InGa₂Y₂ScN₆ (Amm2, #38)
functional: PET-OMat-S (machine-learned potential)
remark: doubtful: the cell and its end members may not have kept one structure
E_mix (ref. InGa₂Sc₃N₆ and InGa₂Y₃N₆, both Amm2): -4.317 meV atom⁻¹

InGa₂YSc₂N₆ (Amm2, #38)
functional: PET-OMat-S (machine-learned potential)
remark: doubtful: the cell and its end members may not have kept one structure
E_mix (ref. InGa₂Sc₃N₆ and InGa₂Y₃N₆, both Amm2): 10.84 meV atom⁻¹